First-principles data

1. ilmenite-type MnGeO3 (space group R-3): r²SCAN unit cell dimension a 5.017 Å, cell length c 14.37 Å, volumetric mass density 5.585 g cm⁻³, average nearest-neighbor distance ⟨dNN⟩ 1.919 Å, d_min(Mn–first shell) 2.085 Å, longest Mn bond length in the first coordination shell 2.326 Å; vs measured: a = 5.015 Å (ilmenite, high-pressure phase); MnGeO3 (orthopyroxene, Pbca): density 4.777 g/cm³ (calculated from lattice constants, X-ray diffraction)